Relaxed structures from a DFT study of Te on Sb's site at the Al core of the 30° Shockley partial in AlSb (F-43m)

They can include metastable forms and reference structures, such as a clean host or a free molecule. Learned potentials proposed many of the starting structures, and made any amorphous part.

The defect in the dipole's cell (Al288Sb287Te, charge -1), relaxed in r2SCAN:
576
Lattice="23.3494 -21.4254 1.0394 22.1577 21.4254 -0.9375 0 0 17.4789" pbc="T T T"
Sb 13.61 10.243 -0.404
Al 16.149 11.128 -0.269
Al 31.299 11.159 -0.322
Sb 18.728 6.68 -0.218
Sb 26.311 6.675 -0.178
Al 21.256 7.562 -0.178
Al 28.824 7.566 -0.234
Sb 21.233 10.238 -0.191
Sb 28.795 10.236 -0.236
Al 23.758 11.129 -0.182
Sb 16.179 13.816 -0.24
Al 18.722 14.693 -0.157
Al 26.288 14.703 -0.17
Al 26.382 4.003 -0.119
Sb 23.766 13.804 -0.141
Sb 18.787 17.371 -0.059
Sb 26.324 17.377 -0.084
Al 16.518 0.435 0.029
Al 24.009 0.436 0.033
Al 21.329 18.281 -0.03
Sb 14.046 -0.471 0.059
Al 14.11 -3.146 0.274
Al 29.266 -3.117 0.254
Sb 31.909 -7.565 0.421
Sb 34.458 -3.917 0.423
Al 11.686 -6.812 0.503
Al 34.439 -6.625 0.526
Sb 11.673 -4.186 0.507
Sb 9.143 -7.616 0.655
Al 6.68 -3.123 0.799
Al 37.012 -3.075 0.918
Sb 6.763 -0.441 1.012
Al 4.297 0.466 1.06
Sb 44.862 -0.462 1.177
Al 42.377 0.456 1.246
Sb 4.613 3.134 1.331
Sb 37.169 -0.41 1.366
Al 7.191 3.988 1.416
Sb 7.242 6.678 1.503
Al 37.569 4.095 1.636
Sb 37.623 6.75 1.663
Al 9.794 7.536 1.692
Sb 12.429 3.054 1.815
Sb 35.066 3.268 1.818
Al 32.584 7.628 1.81
Sb 32.571 10.284 1.836
Al 12.342 11.162 1.757
Al 14.953 3.985 1.941
Sb 14.908 6.671 1.861
Sb 30.093 6.684 1.942
Sb 17.427 10.245 1.929
Al 30.152 4.011 2.009
Sb 22.527 6.673 2.014
Al 17.44 7.562 1.952
Al 25.046 7.562 2.008
Sb 25.016 10.234 1.999
Al 19.962 11.127 1.991
Al 27.534 11.125 1.958
Sb 19.98 13.806 2.031
Sb 27.529 13.792 1.998
Sb 32.736 -0.453 2.123
Sb 20.077 3.114 2.058
Sb 27.65 3.11 2.069
Al 22.594 4 2.076
Al 22.511 14.7 2.052
Sb 22.562 17.376 2.146
Al 25.091 18.286 2.123
Sb 10.369 -0.656 2.176
Sb 25.305 -0.458 2.216
Al 12.754 0.405 2.222
Al 20.244 0.443 2.221
Al 27.812 0.439 2.18
Sb 17.748 -0.453 2.251
Sb 20.396 -18.292 2.403
Al 22.923 -17.388 2.366
Sb 22.993 -14.712 2.446
Al 22.992 -6.687 2.446
Sb 22.93 -4.014 2.37
Al 17.87 -3.124 2.386
Al 25.448 -3.128 2.377
Al 17.977 -13.796 2.51
Al 25.525 -13.823 2.458
Sb 17.98 -11.13 2.532
Sb 25.548 -11.145 2.484
Al 28.082 -10.264 2.534
Al 20.498 -10.244 2.484
Sb 20.473 -7.573 2.461
Sb 28.072 -7.584 2.5
Al 15.423 -6.698 2.534
Sb 15.372 -4.028 2.465
Sb 30.561 -4.013 2.48
Al 33.082 -3.078 2.537
Al 30.603 -6.692 2.581
Al 35.036 0.734 2.629
Sb 33.165 -11.187 2.685
Al 12.942 -10.287 2.667
Sb 12.93 -7.635 2.692
Sb 35.713 -7.562 2.74
Al 10.405 -3.232 2.671
Al 7.884 -6.737 2.86
Sb 7.894 -4.083 2.94
Al 38.26 -6.707 2.978
Sb 38.322 -4.024 3.07
Al 40.885 -3.146 3.173
Sb 3.06 -0.456 3.236
Al 8.185 0.419 3.179
Al 0.576 0.458 3.3
Sb 41.135 -0.475 3.407
Al 38.647 0.408 3.508
Sb 8.491 3.078 3.6
Sb 38.8 3.104 3.757
Al 11.073 3.901 3.934
Sb 11.072 6.612 3.907
Al 36.365 7.624 3.867
Al 33.86 4.191 4.015
Sb 33.828 6.827 4.002
Al 13.605 7.544 4.021
Sb 13.611 10.244 3.967
Al 31.312 11.149 4.045
Al 28.831 7.576 4.132
Sb 28.8 10.244 4.132
Al 16.149 11.131 4.104
Sb 16.174 13.818 4.135
Sb 16.261 3.105 4.164
Sb 31.422 3.112 4.179
Al 18.786 3.999 4.224
Al 26.381 4.001 4.248
Sb 18.724 6.677 4.152
Sb 26.319 6.675 4.19
Al 21.253 7.561 4.192
Sb 21.232 10.237 4.177
Al 23.757 11.129 4.187
Sb 23.768 13.805 4.227
Al 18.716 14.696 4.219
Al 26.292 14.704 4.198
Al 31.513 0.417 4.331
Sb 23.873 3.109 4.271
Sb 18.775 17.374 4.319
Sb 26.336 17.379 4.283
Al 21.315 18.282 4.345
Sb 21.533 -0.452 4.406
Sb 29.019 -0.46 4.409
Al 16.451 0.435 4.414
Al 24.035 0.438 4.39
Sb 24.162 -18.29 4.544
Al 21.654 -3.123 4.543
Sb 13.956 -0.473 4.469
Al 19.145 -17.392 4.604
Al 26.708 -17.391 4.56
Sb 26.783 -14.712 4.644
Al 21.737 -13.82 4.638
Sb 24.261 -7.58 4.64
Al 19.207 -6.686 4.646
Sb 19.147 -4.016 4.573
Sb 26.729 -4.024 4.585
Al 14.1 -3.143 4.648
Al 29.251 -3.122 4.629
Sb 19.216 -14.716 4.676
Al 29.329 -13.836 4.716
Sb 21.754 -11.144 4.666
Sb 29.36 -11.148 4.731
Al 24.279 -10.256 4.665
Al 16.72 -10.244 4.727
Sb 16.697 -7.578 4.71
Al 26.788 -6.698 4.67
Sb 14.214 -11.15 4.83
Al 31.901 -10.262 4.846
Sb 31.914 -7.563 4.789
Sb 34.478 -3.912 4.78
Al 11.657 -6.725 4.876
Al 34.446 -6.62 4.888
Sb 11.619 -4.063 4.881
Sb 9.143 -7.616 5.024
Al 6.704 -3.142 5.164
Al 35.103 0.724 5.242
Al 37.057 -3.103 5.257
Sb 6.86 -0.462 5.334
Al 4.372 0.455 5.408
Sb 44.817 -0.461 5.571
Al 42.325 0.452 5.642
Sb 37.414 -0.475 5.712
Sb 4.627 3.129 5.694
Al 7.199 3.99 5.774
Sb 7.246 6.678 5.866
Al 37.599 4.088 5.957
Sb 37.632 6.744 6.025
Sb 35.112 3.239 6.138
Al 9.797 7.534 6.061
Al 12.341 11.164 6.126
Sb 12.409 3.05 6.186
Sb 14.902 6.662 6.232
Al 32.579 7.639 6.215
Sb 32.569 10.292 6.224
Al 14.943 3.974 6.315
Al 30.142 4.017 6.343
Sb 30.088 6.69 6.312
Al 17.436 7.556 6.323
Sb 17.428 10.239 6.298
Al 27.535 11.122 6.328
Sb 20.081 3.115 6.427
Sb 27.643 3.111 6.439
Al 22.598 4 6.446
Sb 22.529 6.674 6.382
Al 25.048 7.561 6.374
Sb 25.016 10.233 6.367
Al 19.962 11.122 6.36
Sb 19.984 13.8 6.397
Sb 27.527 13.79 6.37
Al 22.514 14.698 6.42
Sb 32.953 -0.392 6.474
Sb 22.57 17.374 6.508
Al 25.098 18.288 6.487
Sb 17.767 -0.455 6.591
Sb 25.275 -0.461 6.604
Al 12.645 0.401 6.633
Al 20.259 0.444 6.573
Al 27.77 0.439 6.579
Al 22.912 -17.389 6.739
Sb 22.925 -4.016 6.743
Al 17.874 -3.126 6.749
Al 25.442 -3.131 6.75
Sb 20.383 -18.295 6.774
Sb 22.99 -14.713 6.816
Al 25.522 -13.819 6.829
Sb 20.471 -7.574 6.835
Al 22.989 -6.688 6.818
Sb 15.376 -4.032 6.828
Sb 30.585 -3.991 6.842
Al 17.981 -13.796 6.874
Sb 17.981 -11.129 6.903
Sb 25.55 -11.141 6.853
Al 28.085 -10.257 6.905
Al 20.498 -10.244 6.855
Sb 28.082 -7.575 6.869
Al 15.426 -6.7 6.899
Al 30.615 -6.676 6.946
Al 33.112 -3.042 6.882
Al 12.941 -10.287 7.023
Sb 12.932 -7.635 7.025
Sb 33.166 -11.188 7.055
Sb 35.709 -7.559 7.11
Al 10.395 -3.238 7.13
Al 7.882 -6.743 7.232
Sb 7.884 -4.088 7.326
Al 38.256 -6.706 7.356
Sb 38.307 -4.022 7.459
Al 40.867 -3.138 7.551
Sb 10.419 -0.647 7.563
Sb 3.09 -0.454 7.574
Al 8.049 0.444 7.582
Al 0.606 0.458 7.644
Sb 41.051 -0.461 7.821
Al 38.559 0.482 7.947
Sb 8.468 3.09 7.974
Sb 38.784 3.152 8.136
Al 36.367 7.611 8.23
Al 11.064 3.894 8.311
Al 33.859 4.062 8.35
Sb 11.067 6.606 8.28
Sb 13.611 10.242 8.335
Sb 33.855 6.73 8.361
Al 13.601 7.542 8.391
Al 31.299 11.158 8.419
Sb 16.27 3.104 8.532
Sb 31.385 3.139 8.536
Sb 18.728 6.68 8.522
Al 28.825 7.566 8.505
Sb 21.233 10.238 8.548
Sb 28.795 10.235 8.504
Al 16.151 11.123 8.473
Sb 16.183 13.81 8.5
Al 31.599 0.48 8.613
Sb 23.873 3.108 8.644
Al 18.789 4.003 8.592
Al 26.383 4.003 8.62
Sb 26.312 6.674 8.562
Al 21.256 7.562 8.56
Al 23.758 11.129 8.557
Sb 23.766 13.804 8.598
Al 18.724 14.69 8.584
Al 26.288 14.703 8.569
Sb 29.097 -0.45 8.745
Sb 18.792 17.368 8.673
Sb 26.323 17.377 8.654
Al 21.332 18.28 8.71
Sb 14.046 -0.471 8.798
Sb 21.508 -0.453 8.785
Al 16.518 0.435 8.769
Al 24.01 0.437 8.773
Sb 24.169 -18.29 8.907
Al 26.714 -17.392 8.923
Sb 19.137 -4.016 8.945
Al 21.646 -3.124 8.915
Al 19.146 -17.387 8.977
Sb 19.215 -14.711 9.046
Sb 26.785 -14.713 9.01
Al 21.737 -13.818 9.009
Sb 21.757 -11.142 9.035
Al 24.282 -10.253 9.035
Sb 24.266 -7.577 9.009
Al 19.199 -6.687 9.018
Al 26.794 -6.692 9.037
Sb 26.74 -4.016 8.952
Al 14.11 -3.146 9.013
Al 29.265 -3.117 8.988
Al 29.332 -13.841 9.084
Sb 29.36 -11.153 9.1
Al 16.712 -10.25 9.097
Sb 16.687 -7.582 9.082
Sb 34.457 -3.914 9.149
Sb 14.202 -11.152 9.199
Al 31.9 -10.263 9.214
Sb 31.909 -7.564 9.158
Al 11.686 -6.812 9.243
Sb 11.673 -4.185 9.246
Al 34.44 -6.622 9.258
Sb 9.143 -7.617 9.395
Al 6.68 -3.124 9.538
Al 37.016 -3.085 9.632
Sb 6.762 -0.441 9.751
Al 4.297 0.466 9.799
Sb 44.865 -0.464 9.923
Al 42.38 0.453 9.975
Sb 37.186 -0.419 10.093
Sb 4.614 3.134 10.069
Al 7.192 3.989 10.155
Sb 7.242 6.678 10.242
Al 37.574 4.083 10.351
Sb 37.624 6.74 10.401
Al 9.795 7.536 10.431
Al 32.586 7.626 10.55
Al 12.343 11.162 10.495
Sb 12.429 3.053 10.555
Sb 35.068 3.263 10.555
Sb 14.908 6.67 10.6
Sb 32.571 10.282 10.577
Al 14.953 3.985 10.681
Al 30.153 4.011 10.745
Sb 30.094 6.684 10.682
Al 17.441 7.56 10.693
Al 25.046 7.562 10.747
Sb 17.429 10.242 10.671
Sb 25.016 10.234 10.738
Al 19.963 11.125 10.73
Al 27.534 11.125 10.697
Sb 27.529 13.792 10.737
Sb 20.077 3.114 10.798
Sb 27.652 3.11 10.81
Al 22.594 4 10.815
Sb 22.527 6.673 10.753
Sb 19.983 13.803 10.77
Al 22.513 14.698 10.793
Sb 10.368 -0.655 10.907
Sb 32.738 -0.445 10.862
Al 27.813 0.439 10.921
Sb 22.566 17.374 10.885
Al 25.094 18.286 10.863
Sb 17.747 -0.453 10.99
Sb 25.307 -0.458 10.958
Al 12.753 0.405 10.961
Al 20.243 0.443 10.96
Sb 20.395 -18.296 11.137
Al 22.922 -17.389 11.105
Sb 22.93 -4.014 11.109
Al 17.87 -3.124 11.126
Al 25.449 -3.128 11.117
Sb 22.993 -14.713 11.184
Al 17.977 -13.8 11.245
Al 25.525 -13.823 11.197
Sb 25.548 -11.145 11.223
Al 20.497 -10.246 11.222
Sb 20.473 -7.574 11.201
Sb 28.073 -7.583 11.239
Al 22.992 -6.687 11.185
Sb 15.371 -4.028 11.204
Sb 30.561 -4.012 11.217
Sb 17.98 -11.133 11.271
Al 28.083 -10.263 11.273
Al 15.422 -6.698 11.273
Al 30.605 -6.691 11.317
Al 33.08 -3.071 11.256
Al 35.06 0.717 11.324
Sb 33.166 -11.185 11.424
Al 12.941 -10.287 11.406
Sb 12.93 -7.635 11.432
Al 10.404 -3.23 11.409
Sb 35.714 -7.559 11.475
Al 7.884 -6.737 11.599
Al 38.264 -6.718 11.717
Sb 7.894 -4.082 11.679
Sb 38.336 -4.024 11.789
Al 40.904 -3.158 11.911
Al 8.187 0.419 11.917
Sb 3.065 -0.456 11.977
Al 0.582 0.459 12.04
Sb 41.148 -0.486 12.159
Al 38.682 0.432 12.166
Sb 8.492 3.078 12.339
Sb 38.796 3.107 12.497
Sb 11.073 6.612 12.646
Al 36.367 7.621 12.601
Al 11.073 3.901 12.673
Sb 33.83 6.82 12.744
Sb 13.612 10.244 12.706
Al 33.863 4.184 12.751
Al 13.606 7.543 12.76
Al 16.15 11.128 12.845
Al 31.311 11.15 12.784
Sb 16.261 3.105 12.903
Sb 31.423 3.113 12.92
Sb 18.725 6.676 12.893
Sb 26.318 6.675 12.929
Al 21.253 7.56 12.931
Al 28.83 7.576 12.871
Sb 21.233 10.236 12.917
Sb 28.799 10.244 12.871
Al 23.758 11.128 12.927
Sb 16.177 13.818 12.876
Al 26.293 14.703 12.938
Sb 23.872 3.109 13.01
Al 18.786 3.998 12.964
Al 26.38 4.002 12.987
Sb 23.77 13.804 12.967
Al 18.721 14.69 12.959
Sb 26.337 17.378 13.023
Sb 21.532 -0.452 13.146
Al 24.033 0.439 13.13
Al 31.516 0.419 13.072
Sb 18.782 17.369 13.061
Al 21.323 18.28 13.086
Sb 13.954 -0.473 13.208
Sb 29.023 -0.46 13.153
Al 16.45 0.435 13.153
Sb 24.165 -18.289 13.282
Al 19.153 -17.397 13.34
Al 26.711 -17.39 13.299
Sb 19.146 -4.016 13.312
Sb 26.731 -4.023 13.325
Al 21.654 -3.123 13.283
Sb 19.214 -14.72 13.413
Sb 26.785 -14.711 13.383
Al 21.737 -13.823 13.377
Sb 21.753 -11.146 13.405
Al 24.278 -10.256 13.404
Sb 16.696 -7.579 13.449
Sb 24.261 -7.581 13.379
Al 19.207 -6.686 13.386
Al 26.789 -6.698 13.409
Al 14.1 -3.142 13.387
Al 29.253 -3.123 13.368
Al 29.33 -13.834 13.456
Sb 29.362 -11.146 13.47
Al 16.72 -10.245 13.465
Sb 31.915 -7.559 13.528
Sb 34.462 -3.906 13.518
Sb 14.214 -11.153 13.568
Al 31.904 -10.26 13.586
Al 11.656 -6.724 13.615
Al 34.452 -6.628 13.628
Sb 11.617 -4.061 13.62
Sb 9.143 -7.615 13.763
Al 6.705 -3.142 13.904
Al 35.064 0.744 13.939
Al 37.052 -3.206 13.983
Sb 6.865 -0.462 14.074
Al 4.378 0.456 14.148
Sb 44.823 -0.462 14.312
Te 37.442 -0.475 14.448
Al 42.338 0.464 14.384
Sb 4.629 3.129 14.434
Al 7.201 3.991 14.513
Sb 7.247 6.679 14.605
Al 37.598 4.095 14.697
Sb 37.632 6.748 14.764
Al 9.798 7.535 14.8
Sb 12.409 3.05 14.926
Sb 35.117 3.234 14.887
Al 12.342 11.162 14.866
Sb 14.902 6.662 14.972
Al 32.577 7.64 14.953
Sb 17.428 10.238 15.038
Sb 32.568 10.293 14.962
Al 14.943 3.974 15.055
Al 30.14 4.018 15.085
Sb 22.529 6.673 15.122
Sb 30.087 6.69 15.051
Al 17.436 7.555 15.062
Al 25.048 7.561 15.114
Sb 25.016 10.233 15.107
Al 19.963 11.121 15.1
Al 27.534 11.123 15.068
Sb 19.986 13.799 15.139
Sb 27.527 13.79 15.11
Sb 32.966 -0.4 15.22
Sb 20.081 3.114 15.167
Sb 27.642 3.112 15.178
Al 22.598 4 15.185
Al 22.516 14.697 15.16
Al 25.1 18.288 15.227
Sb 17.765 -0.455 15.33
Sb 25.275 -0.462 15.342
Al 20.258 0.444 15.313
Al 27.769 0.44 15.32
Sb 22.572 17.373 15.25
Al 12.644 0.401 15.373
Sb 20.388 -18.288 15.514
Al 22.92 -17.386 15.478
Sb 22.925 -4.017 15.482
Al 17.873 -3.126 15.488
Al 25.443 -3.131 15.49
Sb 22.991 -14.71 15.555
Al 17.984 -13.796 15.612
Al 25.524 -13.818 15.568
Sb 17.981 -11.13 15.642
Sb 25.551 -11.139 15.593
Al 28.086 -10.256 15.644
Al 20.498 -10.245 15.594
Sb 20.471 -7.574 15.574
Sb 28.083 -7.574 15.608
Al 15.426 -6.7 15.638
Al 22.989 -6.689 15.557
Sb 15.376 -4.032 15.567
Sb 30.586 -3.991 15.584
Al 33.114 -3.051 15.643
Al 30.617 -6.677 15.688
Sb 33.166 -11.187 15.795
Al 12.941 -10.286 15.76
Sb 12.931 -7.634 15.763
Sb 35.708 -7.559 15.853
Al 10.395 -3.236 15.871
Al 7.882 -6.742 15.971
Al 38.253 -6.705 16.092
Sb 7.884 -4.088 16.066
Sb 38.306 -4.007 16.214
Al 40.876 -3.144 16.291
Sb 10.421 -0.646 16.312
Sb 3.094 -0.454 16.312
Al 8.05 0.444 16.322
Al 0.612 0.459 16.384
Sb 41.052 -0.463 16.551
Sb 8.468 3.09 16.713
Al 38.596 0.523 16.793
Sb 38.785 3.183 16.883
Sb 11.068 6.607 17.019
Al 36.365 7.614 16.971
Al 11.064 3.894 17.051
Al 33.855 4.065 17.102
Sb 33.853 6.731 17.097
Al 13.601 7.542 17.13
Sb 16.269 3.104 17.271
Sb 31.384 3.138 17.276
Al 18.789 4.003 17.331
Al 31.603 0.48 17.364
Sb 23.872 3.108 17.383
Sb 21.507 -0.453 17.524
Sb 29.099 -0.45 17.482
Sb 24.172 -18.289 17.648
Al 19.16 -17.378 17.72
Al 26.717 -17.391 17.663
Sb 26.786 -14.713 17.749
Al 21.74 -13.815 17.749
Sb 24.267 -7.576 17.748
Sb 19.137 -4.016 17.684
Sb 26.74 -4.015 17.691
Al 21.646 -3.124 17.654
Sb 19.216 -14.705 17.788
Al 29.333 -13.841 17.824
Sb 29.36 -11.153 17.84
Sb 21.757 -11.14 17.775
Al 16.713 -10.25 17.836
Al 24.283 -10.252 17.775
Sb 16.687 -7.582 17.821
Al 19.199 -6.687 17.757
Al 26.794 -6.691 17.777
Sb 14.201 -11.15 17.936
Al 31.9 -10.264 17.955
